{"formula": "Mg2Ni3Ga", "sg": "#166", "case": "neutral missing gallium atom (V_Ga), periodic cell with 24 atoms", "xc": "DFT (r2SCAN)", "density of states within about 0.4 eV of the Fermi level [states/eV per atom]": 0.640}
{"formula": "ordered W0.5Mo0.5N", "sg": "#25", "xc": "LAK", "density of states within about 0.4 eV of the Fermi level [states/eV per atom]": 0.512}